Simulation summary

RPBE gives C diffusion along the coincidence interface of Ru(0001) with β-Si3N4(0001) (surface cell ratio 25:3, misorientation 30°, ε1 = 2.6% and ε2 = 2.6% in Si$_3$N$_4$) (remark: the same calculation in r2SCAN missed its lab check; an idealized interface) a C_i migration barrier, [2-1-10] direction of 1.50 eV and a C_i migration barrier, [01-10] direction of 1.50 eV.